Simulation summary

Within WC, InAl5As4P2 (P3m1) is found to have a theoretical lowest direct band-gap energy E_dir of 1.598 eV.
monoclinic CaSnSb2O8 (C2/m) was studied in DFT-r2SCAN, where its theoretical lowest direct band-gap energy E_dir equals 1.415 eV.
Within HISS, orthorhombic CS2 (Pbcn) (P = 1.5 GPa) is found to have a theoretical lowest direct band-gap energy E_dir of 3.992 eV and a directional harmonic mean hole mass ⟨1/mh*⟩⁻¹ of 0.913 m_e.
triclinic Ag2CuPO4 (P1) ([001] axis strained uniaxially by +1.6%) was studied in DFT-r2SCAN, where its theoretical lowest direct band-gap energy E_dir equals 1.212 eV.